Computed values

We ran r2SCAN ΔSCF on r2SCAN+rVV10 geometries on a Cu atom (in C5H12CuNO; bonded to O and N, and to 2 Si of the surface) of the adsorbed product of the step Si-H* + Cu(dmap)2 → Si-Cu(dmap)* + Hdmap (dmap = 1-dimethylamino-2-propoxo) on H/Si(100)-(2×1) (1 ML, one H per dimer atom) (adsorbed at a surface density of 0.85 × 10¹⁴ per cm²) (remark: not checked against measurements; the product may have lower forms; less sure for a transition metal in a compound) and found that its core-level Cu 2p3/2 binding-energy shift (relative to Cu bonded to 2 O and 2 C in gaseous Cu(hfac)(vtms)) is -2.10 eV, its initial-state part of the Cu 2p3/2 shift (relative to Cu bonded to 2 O and 2 C in gaseous Cu(hfac)(vtms)) is 0.29 eV and its final-state (screening) part of the Cu 2p3/2 shift (relative to Cu bonded to 2 O and 2 C in gaseous Cu(hfac)(vtms)) is -2.39 eV. When a surface Cu atom (bonded to 2 H and O, and to C of the adsorbate; 0.7 Å below the adsorbate-free surface's top heavy atom) beside reacted AlEt3 (split into C4H10Al (on Cu and O) and C2H5O (with O from the slab, with no bond to the surface)) on bare Cu2O(111) (coverage 0.81 per nm²) is calculated with PBEsol ΔSCF on r2SCAN+rVV10 geometries (remark: its lab check passed, but had no case like this; another termination may be more stable; the surface is metastable, as it has a lower form; other products may be lower; less sure for a transition metal in a compound), the core-level Cu 2p3/2 binding-energy shift (relative to the substrate's own line) is 0.58 eV.